a-InGaZnO4 (6.9 OH/nm²), loss peak (mostly the antisymmetric C-H stretch of CH3 bonded to N; the lower in wavenumber of 2 such) in the infrared difference spectrum (after less before, reacting groups only, field normal to the surface, 20 cm-1 line width) of the step O-H* + O-SiMe2(NMe2)* → (O)2SiMe2* + HNMe2 (earlier: SiMe2(NMe2)2 binds at O-H and loses NMe2 as HNMe2), lateral cell size 1.2 nm² by r2SCAN+rVV10 (remark: not checked against measurements; one small patch, and a learned potential made the glass; the product may have lower forms) => infrared (IR) absorption intensity lost per simulation cell, as for one line of the same height 14 km/mol